Q: What does DFT-PBEsol give for a two-dimensional structure of MoReS4?
A: The work function is 4.5 eV.

Task: estimate the optB88-vdW result for PbSn2C3 (space group P3m1) (uniaxial strain ε = -3% along [0001]) (remark: doubtful: the gap is so narrow that the bands may be crossed or inverted).
Answer: calculated smallest direct gap 0.084 eV

Q: What does MACE-MPA-0 (machine-learned potential) give for Sr2RuSnO6 (space group P4/mmm)?
A: The elastic constant C44 is 69.05 GPa.

Task: estimate the PBE+D3(BJ) result for Ga2SeS (space group P3m1) (remark: doubtful).
Answer: lattice constant c 15.64 Å